Calculated properties

1. LaNi$_4$ScY$_2$ (space group Pmm2, orthorhombic): r²SCAN magnetic moment 0.00 μB per atom
2. SeSiZr (space group P4/nmm, tetragonal): r2SCAN+rVV10 magnetic moment 0.00 μB per atom
3. Cd$_3$MoN$_4$ (space group I-42m, tetragonal): r²SCAN magnetic moment 0.00 μB per atom
4. Hf$_{16}$N$_{28}$Y$_{11}$ (space group R-3m, rhombohedral): r²SCAN magnetic moment 0.00 μB per atom
5. B$_9$C$_3$N$_8$ (space group Pm, monoclinic): r²SCAN magnetic moment 0.00 μB per atom
6. CoIrGe2 (space group P21/m): r²SCAN magnetic moment 0.00 μB per atom
7. CaZnPbAs2 (space group R-3m): rev-vdW-DF2 magnetic moment 0.00 μB per atom
8. PrPt$_5$ (space group P6/mmm, hexagonal): r²SCAN (remark: 4f moments left out) magnetic moment 0.00 μB per atom
9. O$_6$RaSr$_2$ (space group C2/m, monoclinic): r²SCAN magnetic moment 0.00 μB per atom
10. K$_2$Se$_4$ZnZr (space group C2/m, monoclinic): r2SCAN+rVV10 magnetic moment 0.00 μB per atom
11. PtRhSb$_2$ (space group P-6m2, hexagonal): r²SCAN magnetic moment 0.00 μB per atom
12. CsZr3ON3 (space group Pmn21): r²SCAN magnetic moment 0.00 μB per atom